Calculated properties

orthorhombic ZnGa₂Sb₂Te(010) (Imm2, #44) by r2SCAN → surface energy 0.39 J/m2
Y3Fe2Co4Si6 (C2/m) by r2SCAN → largest atomic moment 1.27 μB, magnetisation 0.00 T, size of the spin polarisation at Fermi level 0.00 %, lead of parallel spins over the best other order -60 meV per magnetic atom
monoclinic BeSn₂N₂ (P2₁, #4) by r2SCAN+rVV10 → density 6.13 g/cm³, energy above competing phases 210 meV/atom, cohesive energy 4.31 eV/atom
orthorhombic Cu₅ScO₄ (Pmma, #51) by r2SCAN → volume 13.3 Å³/atom
Fe3Ga2Ge (P6/mmm) by r2SCAN (remark: the magnetic order is undecided) → net magnetic moment 0.97 μB/atom
monoclinic Ag₃InGeO₅ (P2/c, #13) by r2SCAN → volume 13.5 Å³/atom
Ta5NbC4 (C2/m) by r2SCAN → formation energy -0.62 eV/atom
hexagonal SrMn₃Sb₂O₉ (P6₃/mcm, #193) by r2SCAN+U → density 5.36 g/cm³, energy above competing phases 237 meV/atom, states at Fermi level 0.10 per eV per atom
orthorhombic SnIr₂O₆ (Pnnm, #58) by r2SCAN+rVV10 → volume 11.1 Å³/atom
CoPd5In9 (P31m), double counting: fixed, kelvin: 600 by PBEsol+DMFT at 600 K with a fixed double counting → magnetic ions' share of the states at the poorer edge of the gap by DMFT, taken as 0 if there is no gap or a wide band sets it 0.00 %
orthorhombic ScRhB (Pbam, #55) by r2SCAN → density 6.82 g/cm³, energy above competing phases 102 meV/atom, cohesive energy 6.06 eV/atom, states at Fermi level 0.34 per eV per atom
Gd16O23 (P1) by r2SCAN (remark: the magnetic order is undecided) → largest atomic moment 6.88 μB, magnetisation 0.26 T, lead of parallel spins over the best other order -8.7 meV per magnetic atom
orthorhombic BN (Pmc2₁, #26) by HSE06 → computed band gap 3.72 eV; vs experimental value: BN (phase not stated): band gap 6.4 eV (300 K, indirect)
orthorhombic BaHfAl (Pnma, #62) by r2SCAN → largest atomic moment 0.34 μB, magnetisation 0.12 T, size of the spin polarisation at Fermi level 33 %, lead of parallel spins over the best other order 9 meV per magnetic atom
triclinic K₈Pb₂O₇(O₂) (P1, #1), (101) surface plane by r2SCAN (remark: may be polar) → surface energy 0.43 J/m2
BaYbInF7 (P2/c) by HSE06 → computed band gap 0.00 eV
Cu3Si2O7 (P-3m1) by r2SCAN+U → computed band gap 1.73 eV
Y4Mn3Co3Al2 (C2/m) by r2SCAN → bulk modulus 74 GPa
trigonal V₃MnFe₂ (P3̄m1, #164) by r2SCAN → shear modulus 95 GPa, Young's modulus 223 GPa
monoclinic In₂W₂O₅ (P2₁/c, #14) by r2SCAN → computed band gap 0.00 eV
orthorhombic CuSiO₃ (Pmma, #51) by r2SCAN+U → formation energy -2.16 eV/atom
triclinic K₂ScAlV₈Si₁₅O₄₆ (P1, #1) by r2SCAN+U+rVV10 (remark: the magnetic order is undecided) → largest atomic moment 1.57 μB, magnetisation 0.04 T, lead of parallel spins over the best other order -9 meV per magnetic atom
ScW2Re2C4 (P63mc), (0001) surface by r2SCAN → surface energy 3.23 J/m2
rhombohedral YBiIn₂O₆ (R3, #146) by r2SCAN+rVV10 → net magnetic moment 0.00 μB/atom
triclinic NiIn₂GeO₆ (P1, #1) by r2SCAN+U → net magnetic moment 0.00 μB/atom
monoclinic Ge₂ON₂ (Cc, #9) by HSE06 → computed band gap 3.24 eV
monoclinic Fe₂Ga₃Al₅ (P2₁, #4) by r2SCAN → density 4.70 g/cm³, energy above competing phases 45 meV/atom, cohesive energy 3.70 eV/atom, states at Fermi level 0.10 per eV per atom
monoclinic CdOI₂ (P2₁/c, #14) by r2SCAN+rVV10 → volume 28.3 Å³/atom
YBiCo2Se5 (P21/m) by r2SCAN+rVV10 → largest atomic moment 2.34 μB, magnetisation 0.00 T, lead of parallel spins over the best other order -79 meV per magnetic atom
CdBeO2 (Pca21) by r2SCAN → volume 10.0 Å³/atom
orthorhombic Nb₂VS₄ (Pmma, #51) by r2SCAN → largest atomic moment 2.13 μB, magnetisation 0.00 T, lead of parallel spins over the best other order -170 meV per magnetic atom
monoclinic Sn₂GeO₄ (Pc, #7) by r2SCAN+rVV10 → net magnetic moment 0.00 μB/atom